Simulation summary

| compound | case | theory | remark | result |
|---|---|---|---|---|
| gaseous SiMeBr | name: bromo(methyl)silicon | ωB97X-D3(BJ) | - | ZPVE 1.005 eV; harmonic frequency of the softest vibrational mode 91 cm^-1; harmonic wavenumber of the highest-frequency mode 3141 cm^-1 |
| reaction AlH2(Cp)* → AlH(Cp)* + H* on Al-terminated γ-TiAl(110) | - | optB88-vdW//rev-vdW-DF2 | this method puts whole depositions too far uphill; a bond is so stretched that an adsorbate may be little more than its pieces | energy of reaction with all species adsorbed separately -0.29 eV |